DFT results

Compound	Space group	Case	Method	Conduction-band density of states mass from G₀W₀ [m0]
RuW2Te4	P-1	start: r²SCAN, carriers: electrons	G0W0 from r²SCAN, with spin-orbit coupling where it matters, at 300 K	1.47
sillenite Bi$_{12}$TiO$_{20}$	-	-	G0W0 from r²SCAN, with spin-orbit coupling where it matters, at 300 K	1.67